DFT results

| crystal | symmetry | case | method | remark | work function [eV] |
|---|---|---|---|---|---|
| In2S2Se | - | Sb_Se in a sheet, 11.1% Sb | GGA-PBEsol | - | 5.94 |
| Au2Ag3(001) surface | C2/m, #12 | 13.6 Å film | vdW-DF-cx | - | 4.26 |
| sodium titanium disulfide | - | (11-20)-cut slab, about 10 Å thick, with Li for the outermost Na | GGA-PBEsol | - | 4.21 |
| SrSc4Ni5(110) surface | P4/mmm, #123 | 4.5 Å film | WC | - | 2.24 |
| Cu3Au-type PdCu3(311) surface | - | 4.4 Å film | HSE | doubtful | 4.58 |
| Sb2AsS2 | - | neutral As vacancy in a sheet, 30-atom cell | GAM | - | 3.85 |
| Y3PtZn3Si2 | - | (10-10)-cut slab, about 12 Å thick (on the ordered crystal's own axes), with Lu for the outermost Y | GGA-PBEsol | - | 3.29 |
| MnFeB2(010) surface | Amm2, #38 | 4.3 Å film | HSE | - | 4.39 |
| RhPt2 | - | (001)-cut slab, about 12 Å thick, with Pd for the outermost Pt | r²SCAN | - | 5.08 |
| AgCu2GaS4 | Pmn21 | (010) surface, 12.7 Å film | LDA | - | 5.84 |
| CaMgSb(100) surface | I4/mmm, #139 | 8.8 Å film | MS-PBEl | - | 3.50 |
| ZrSHBr | - | S_Br^× in a sheet, 48-atom cell | HISS | doubtful: the k-mesh, or the interpolation on it, may be too coarse | 7.74 |
| V2Au3 | P4/nmm | (110) surface, 7.0 Å film | GGA-PBEsol | not the ground state; doubtful | 4.83 |
| Y2ZnAl(110) surface | P4/mmm, #123 | 5.0 Å film | WC | - | 2.62 |
| TiTaWAl(110) surface | P4mm, #99 | 9.2 Å film | optB88-vdW | - | 4.99 |
| HfCu4Zn4(110) surface | I4/mmm, #139 | 11.9 Å film | HSE | - | 4.36 |
| MgSc2Pd4Sn(11-20) surface | R-3m, #166 | 9.1 Å film | vdW-DF2 | - | 4.19 |
| BaSr2Zn(110) surface | P4/mmm, #123 | 11.2 Å film | r²SCAN+SOC | - | 2.49 |
| Co2AsTe2 | P6_3/mmc, #194 | 2D sheet, 4 layers | r²SCAN+rVV10 | - | 4.83 |
| diindium selenide(10-10) surface | P-3m1, #164 | 10.5 Å film | HSE | - | 3.68 |
| ScWO4(010) surface | Cmmm, #65 | 13.9 Å film | MS-PBEl | - | 4.12 |
| TaNb4Mn5(101) surface | P4/mmm, #123 | 5.9 Å film | HSE | - | 3.89 |
| Zr2NbSe6 | - | I substituting for Se (next to 1 Nb and 2 Zr) in a sheet, 1 in 18 | HSE | doubtful | 4.93 |
| Sc3NiZn2(100) surface | Cmmm, #65 | 11.6 Å film | r²SCAN | - | 3.64 |